Sc6Sn2O (P-3m1, no. 164), neutral H interstitial defect, 27-atom cell by r2SCAN-L → N(E) within ~0.4 eV of E_F 1.072 states/eV per atom
CuPtBiS3 (P2_12_12_1, no. 19), (001) face, 18.7 Å film by DFT-HSE06 → E_surf 0.25 J m⁻²
ordered MgS0.2Te0.8 (I-4m2, no. 119) by DFT-PBEsol → enthalpy of formation -0.92 eV atom⁻¹
NaCu3Hg2Ge2S8 (C2, no. 5) by DFT-PBEsol → enthalpy of formation -0.39 eV atom⁻¹